Calculated properties

Calculations on BiS4Se2Y3 (Pm, No. 6) with HSE06+D3(BJ) yield a bulk modulus of 42 GPa.

Calculations on Cd3Hg3SSe2Te3 (Cm, No. 8) with PET-OMAD-S (machine-learned potential) yield a bulk modulus of 46 GPa.

Calculations on AgN2Ti3 (P63/mmc, No. 194) with MACE-MPA-0 (machine-learned potential) yield a bulk modulus of 159 GPa.

Calculations on CaGa2Pt2Sr (P-3m1, No. 164) with DFT-PBEsol yield a bulk modulus of 71 GPa.

Calculations on IrRhSn4 (P4/mmm, No. 123) with PET-OMat-S (machine-learned potential) yield a bulk modulus of 103 GPa.

Calculations on Al3TaTi2 (Cmmm, No. 65) with DFT-PBEsol yield a bulk modulus of 135 GPa.

Calculations on Ca2ScWO6 (C2/m) with SevenNet-l3i5 (machine-learned potential) yield a bulk modulus of 144 GPa.

With PET-OMat-S (machine-learned potential), we obtain for CaO4Sr (C2, No. 5) a bulk modulus of 78 GPa.